We ran r²SCAN on monoclinic Ni4Pt5(1 1 -2) (space group C2/m) and found that its surface energy per unit area is 1.8 J/m2. When BiGaO4 (space group Cmmm) is calculated with HSE, the net magnetization is 0.0 μB per atom. When monoclinic ScInTe3 (space group C2/m) is calculated with r²SCANh, the calculated energy gap is 0.9 eV. When tetragonal CaYMn4Ge4 (space group P4/mmm) is calculated with PBEsol+DMFT at 600 K with a fixed double counting, the magnetic-ion share of the DMFT DOS at the gap edge where that share is smaller (0 if gapless or if a wide band sets the gap) is 0.00 %.